Calculated properties

Hg₂ZnSe₃ (Cc), hydrogen in an interstitial position (Hᵢ) | a hydrogen-like model (on r2SCAN+rVV10's band mass) (remark: a hydrogen-like estimate) | defect's donor level by HSE06, below the conduction-band bottom 0.00 eV | defect's deepest level by HSE06, from the nearer band edge 0.00 eV
Hg₂CdTeSe₂ (Cmc2₁), mercury vacancy (V_Hg) | the study of a defect in HSE06 (with r2SCAN+rVV10's lattice and size correction) | defect's donor level by HSE06, below the conduction-band bottom 0.25 eV | defect's acceptor level by HSE06, above the valence-band top 0.46 eV | defect's deepest level by HSE06, from the nearer band edge 0.20 eV
C₆O₂F₄ (P2₁/c), niobium replacing carbon (Nb_C) | the study of a defect in HSE06 (with r2SCAN+rVV10's lattice and size correction) | defect's donor level by HSE06, below the conduction-band bottom 1.59 eV | defect's acceptor level by HSE06, above the valence-band top 2.50 eV | defect's deepest level by HSE06, from the nearer band edge 1.23 eV
Be2GeSiN4 (I-4), Be on Si's site | the study of a defect in HSE06 (with r2SCAN's lattice and size correction) | defect's donor level by HSE06, below the conduction-band bottom 3.87 eV | defect's acceptor level by HSE06, above the valence-band top 1.32 eV | defect's deepest level by HSE06, from the nearer band edge 1.63 eV
SrSn₂O₃ (Pcca), hafnium replacing tin (Hf_Sn) | the study of a defect in HSE06 (with r2SCAN+rVV10's lattice and size correction) | defect's donor level by HSE06, below the conduction-band bottom 0.65 eV | defect's deepest level by HSE06, from the nearer band edge 1.13 eV
Sm₂As₄O₉ (P1̄), germanium replacing arsenic (Ge_As) | the study of a defect in HSE06 (with r2SCAN's lattice and size correction) (remark: 4f levels left out) | defect's donor level by HSE06, below the conduction-band bottom 2.42 eV | defect's acceptor level by HSE06, above the valence-band top 2.07 eV | defect's deepest level by HSE06, from the nearer band edge 2.07 eV
InAl2N3 (Cmc21), Ti on In's site | the study of a defect in HSE06 (with r2SCAN's lattice and size correction) | defect's donor level by HSE06, below the conduction-band bottom 0.52 eV | defect's deepest level by HSE06, from the nearer band edge 0.52 eV
Cd₂SnSiP₄ (I4̄), ruthenium replacing cadmium (Ru_Cd) | the study of a defect in HSE06 (with r2SCAN's lattice and size correction) | defect's donor level by HSE06, below the conduction-band bottom 1.48 eV | defect's acceptor level by HSE06, above the valence-band top 1.33 eV | defect's deepest level by HSE06, from the nearer band edge 0.64 eV
olivine Mg₂GeO₄, arsenic replacing germanium (As_Ge) | the study of a defect in HSE06 (with r2SCAN's lattice and size correction) | defect's donor level by HSE06, below the conduction-band bottom 1.19 eV | defect's acceptor level by HSE06, above the valence-band top 4.35 eV | defect's deepest level by HSE06, from the nearer band edge 1.19 eV
HfZrO4 (P-1), Ti on Zr's site | the study of a defect in HSE06 (with r2SCAN's lattice and size correction) | defect's donor level by HSE06, below the conduction-band bottom 4.67 eV | defect's acceptor level by HSE06, above the valence-band top 3.62 eV | defect's deepest level by HSE06, from the nearer band edge 1.81 eV
ecandrewsite (ZnTiO₃), cobalt replacing zinc (Co_Zn) | the study of a defect in HSE06 (with r2SCAN's lattice and size correction) | defect's donor level by HSE06, below the conduction-band bottom 3.60 eV | defect's acceptor level by HSE06, above the valence-band top 4.26 eV | defect's deepest level by HSE06, from the nearer band edge 1.28 eV
Ca₂Ge₇O₁₆ (P4̄b2), arsenic replacing germanium (As_Ge) | the study of a defect in HSE06 (with r2SCAN's lattice and size correction) | defect's donor level by HSE06, below the conduction-band bottom 1.18 eV | defect's acceptor level by HSE06, above the valence-band top 3.92 eV | defect's deepest level by HSE06, from the nearer band edge 1.18 eV
As₂SeS₂ (P2₁/c), selenium vacancy (V_Se) | the study of a defect in HSE06 (with r2SCAN+rVV10's lattice and size correction) | defect's donor level by HSE06, below the conduction-band bottom 1.13 eV | defect's acceptor level by HSE06, above the valence-band top 1.47 eV | defect's deepest level by HSE06, from the nearer band edge 0.71 eV
Ba₂ZnO₃ (C2/c), bromine in an interstitial position (Brᵢ) | the study of a defect in HSE06 (with r2SCAN's lattice and size correction) | defect's donor level by HSE06, below the conduction-band bottom 3.40 eV | defect's acceptor level by HSE06, above the valence-band top 1.60 eV | defect's deepest level by HSE06, from the nearer band edge 1.60 eV
InSiTe3 (P-31m), interstitial In | a hydrogen-like model (on r2SCAN+rVV10's band mass) (remark: a hydrogen-like estimate) | defect's donor level by HSE06, below the conduction-band bottom 0.02 eV
Bi7Ta3O18 (C2/m), Mo on Ta's site | the study of a defect in HSE06 (with r2SCAN's lattice and size correction) | defect's donor level by HSE06, below the conduction-band bottom 1.83 eV | defect's acceptor level by HSE06, above the valence-band top 2.63 eV | defect's deepest level by HSE06, from the nearer band edge 1.76 eV